Compound, Space group, Functional, Energy of formation [eV per atom]
ordered Al0.5In1.5NAs, Pm, GGA-PBEsol, -0.2
Ti3Co3GeSi2, P-6, GGA-PBEsol, -0.8